Computed values

| formula | space group | case | theory | remark | result |
|---|---|---|---|---|---|
| PbGeSi2O8 | Immm | - | GGA-PBEsol | - | low-frequency dielectric constant 28.1 |
| CsAlSeS | No. 40 | uniaxially strained by +0.5% along [001] | TM | - | theoretical Eg 3.15 eV |
| ZrRu3Si2 | No. 191 | - | BEEF-vdW | - | V/N 15.5 Å3/atom |
| SeO2 | P42/mbc | +1.5% shear strain between [110] and [001] | HSE06+D3(BJ) | without LO-TO splitting | highest optical phonon frequency at Γ 972 cm^-1 |
| TaTiNb4Si4 | No. 83 | (001) in-plane biaxial strain of +0.5% | r²SCAN | - | D(E) averaged from about 0.2 eV below to about 0.2 eV above EF 0.510 states/eV per atom; strain-induced change in total energy 1.013 meV/atom; mean in-plane stress σ∥ (positive = tensile) 1.948 GPa |
| Au2AgSn | Pm | - | MACE-MPA-0 (machine-learned potential) | doubtful; without LO-TO splitting | highest optical phonon frequency at Γ 132 cm^-1 |
| Sc4ZrO4 | No. 87 | constrained to the Sc4ZrN4 lattice | r²SCAN | - | theoretical Eg 0.00 eV |
| CrHfAs2 | No. 164 | (0001) biaxial strain, ε∥ = +2%, ε⊥ = 0 | r²SCAN | - | D(E) averaged from about 0.4 eV below to about 0.4 eV above EF 0.455 states/eV per atom; highest Γ-point phonon frequency of the simulation cell 231.9 cm^-1; maximum atom-resolved spin moment 3.262 μ_B; strain-induced change in total energy 10.43 meV/atom; mean in-plane stress σ∥ (positive = tensile) 4.327 GPa |
| Cs2KZrOCl5 | No. 107 | - | GGA-PBEsol | without LO-TO splitting | highest optical phonon frequency at Γ 815 cm^-1 |
| Li2TlPO4 | No. 121 | - | AFQMC | - | crystal binding energy relative to isolated atoms 4.687 eV atom⁻¹ |
| Ag2CrO2 | P-3m1 | - | MACE-MPA-0 (machine-learned potential) | without LO-TO splitting | highest optical phonon frequency at Γ 534 cm^-1 |
| MgZn5S3Se3 | P3m1 | - | MACE-MPA-0 (machine-learned potential) | - | bulk elastic modulus 60 GPa |